MS0 run on ordered Mg0.5Zn0.5Pd (Fm-3m, no. 225) finished: calculated band gap = 0.0 eV
OFR2 run on ZrI2 (P-3m1, no. 164) finished: density of states within about 0.2 eV of the Fermi level = 0.607 states/eV per atom, mean Fermi velocity = 3.143 10⁵ m/s
r2SCAN run on V2Pt3 (I4/mmm) finished: volume = 14 Å³/atom
r2SCAN+D3(BJ) run on IrSnSe4 (P2/m), on the lattice of IrSnS4 finished: density of states within about 0.2 eV of the Fermi level = 0.303 states/eV per atom
optB88-vdW run on Sb3S4 (R-3m, no. 166) finished: energy of formation = -0.3 eV/atom
OFR2 run on AgPd2Cd (Fm-3m, no. 225) finished: volume = 16 Å³/atom
evGW@r2SCAN run on C2H12F6N6Ti (C2/m, no. 12) finished: calculated smallest direct gap = 8.789 eV
WC run on Zr4SiN5 (R-3m) (remark: doubtful) finished: density of states within about 0.2 eV of the Fermi level = 0.365 states/eV per atom
r2SCANh run on MnCaBaO4 (I4mm, no. 107) finished: largest spin moment on one atom = 2.640 μB
r2SCAN run on AlCo2AgTe4 (I-42m, no. 121) (remark: not the ground state; doubtful) finished: density of states within about 0.2 eV of the Fermi level = 0.826 states/eV per atom
PBEsol run on Mg2Zn3S5 (I-4m2) finished: volume = 21 Å³/atom
PBEsol run on NiMg4O5 (C2/m, no. 12), 120° spiral spin structure finished: mean distance to the nearest neighbour = 2.081 Å
LDA run on ordered MoPtS2.5Te1.5 (P3m1, no. 156) (remark: doubtful: it includes the strain energy of another functional's geometry) finished: energy of formation = -0.3 eV/atom
HSE06+D3 run on CaSr2I6 (C2/m, no. 12) finished: volume = 46 Å³/atom
rVV10 run on C6H14N2Te10 (P-1, no. 2) finished: lowest optical phonon at the zone centre (negative if imaginary) = 32.17 cm⁻¹
r2SCAN run on Fe2Ni5Mn (I4/mmm, no. 139), -3% equibiaxial strain in (001) finished: net moment = 1.5 μB/atom